Calculated properties

compound & case & functional & remark & result \\
\hline
TaBr$_{3}$ on Si-terminated TaSi$_{2}$(10-12) & - & optB88-vdW//rev-vdW-DF2 & the same calculation in rev-vdW-DF2 missed its lab check; the surface itself rearranges & adsorption energy (negative if bound) -4.52 eV; formation energy (against Ta(s), HBr(g) and H2(g)) -4.66 eV \\
H$_{2}$Se on a (2×2)-O overlayer at hcp hollows on Ru(0001), θ_O = 1/4 ML & coverage 0.99 per nm², intact & RPBE & not checked against measurements; at best metastable, as a reacted form is lower in r2SCAN+rVV10 & adsorption energy (negative if bound) -0.65 eV \\
F/α-Al$_{2}$O$_{3}$(0001) (bare surface) & coverage 0.73 per nm² & HSE06-D3//r2SCAN+rVV10 & not checked against measurements; the gap nearly closes, so it's sensitive to the cell and method & adsorption energy (negative if bound) -2.61 eV; adsorption energy (against half a free F2 molecule) -1.84 eV \\
HF adsorbed on bare InAs(110) & coverage 0.64 per nm², intact & HSE06-D3//r2SCAN+rVV10 & the same calculation in r2SCAN+rVV10 missed its lab check & adsorption energy (negative if bound) -0.50 eV \\
Si(nPr)Cl3 adsorbed on bare monoclinic WO3(001) & coverage 0.92 per nm², intact & ωB97M-V//r2SCAN+rVV10 & not checked against measurements; at best metastable, as a reacted form is lower in r2SCAN+rVV10 & adsorption energy (negative if bound) -0.91 eV \\
O$_{2}$ on dehydrated amorphous SiO$_{2}$ with strained, exposed Si and 1.4 free OH/nm² & coverage 0.69 per nm², intact & ωB97M-V//r2SCAN+rVV10 & the same calculation in r2SCAN+rVV10 missed its lab check; one small patch, and a learned potential made the glass; the surface is metastable, as it has a lower form & adsorption energy (negative if bound) -0.21 eV \\
AlH3(N(CH3)3) adsorbed on Al-terminated RuAl(100) precovered with 22.3 Ru per nm² & 1.07 nm² cell & optB88-vdW//rev-vdW-DF2 & the same calculation in rev-vdW-DF2 missed its lab check on clean surfaces; a bond is so stretched that an adsorbate may be little more than its pieces; the program warned about an electronic state; a pose with a barely broken bond is lower; an adsorbed state may be short-lived; it may split as it lands; the layer is metastable & adsorption energy (negative if bound) -5.48 eV; change in adsorption energy from the clean surface (positive if weaker) -3.41 eV \\
Si$_{2}$H$_{6}$ adsorbed on the Ni/Si-terminated NiSi(111) surface & - & r2SCAN+rVV10//rev-vdW-DF2 & the same calculation in rev-vdW-DF2 missed its lab check; some starts fell apart, so it may be short-lived & adsorption energy (negative if bound) -0.60 eV; formation energy (against SiH4(g) and H2(g)) -0.48 eV \\
pyridine on clean Mo(110) & coverage 0.89 per nm², intact & vdW-DF2 & the same calculation in r2SCAN+rVV10 missed its lab check & adsorption energy (negative if bound) -1.20 eV \\
AlCl3 on the bare p(2×2)-reconstructed Si(100) surface with buckled dimers & adsorbed without dissociation, 0.85/nm² & HSE06-D3//r2SCAN+rVV10 & the same calculation in r2SCAN+rVV10 missed its lab check; counts from the monomer, though the vapour can be largely dimers & adsorption energy (negative if bound) -2.38 eV \\
RhCp(CO)2 adsorbed on Rh(111) precovered with 3.8 NH per nm² & 1.57 nm² cell & optB88-vdW//rev-vdW-DF2 & the same calculation in rev-vdW-DF2 missed its lab check on clean surfaces & adsorption energy (negative if bound) -2.91 eV \\
HF adsorbed on bare W(110) & coverage 0.88 per nm², intact & rev-vdW-DF2 & the same calculation in r2SCAN+rVV10 missed its lab check; at best metastable, as a reacted form is lower in r2SCAN+rVV10 & adsorption energy (negative if bound) -0.31 eV \\
GaEt3 adsorbed on β-Si3N4(0001) with 6.0 F and 6.0 NH per nm² & coverage 0.67 per nm², intact & ωB97M-V//r2SCAN+rVV10 & not checked against measurements & adsorption energy (negative if bound) -0.81 eV \\
hexafluoroacetylacetone (enol) adsorbed on fluorinated β-Ga2O3(010), with 2.9 terminal F and 8.7 bridging F per nm² & coverage 0.73 per nm², intact & HSE06-D3//r2SCAN+rVV10 & not checked against measurements; the surface is metastable, as it has a lower form & adsorption energy (negative if bound) -1.25 eV \\
EtOH adsorbed on bare monoclinic HfO2(001) & coverage 0.95 per nm², intact & r2SCAN+rVV10 & the surface is metastable, as it has a lower form; at best metastable, as a reacted form is lower in r2SCAN+rVV10 & adsorption energy (negative if bound) -1.87 eV \\
Hf(NMe2)4 adsorbed on Si0.5Ge0.5(100), with OH on each dimer's Si and H on its Ge, on alternate sides of the row & coverage 0.82 per nm², intact & ωB97M-V//r2SCAN+rVV10 & not checked against measurements; one random arrangement of the alloy; at best metastable, as a reacted form is lower in r2SCAN+rVV10 & adsorption energy (negative if bound) -1.33 eV \\